First-principles data

[r2SCAN meta-GGA] CNTa4 [I-4m2]: (ρλ)_c = 18.54 10⁻¹⁶ Ω m²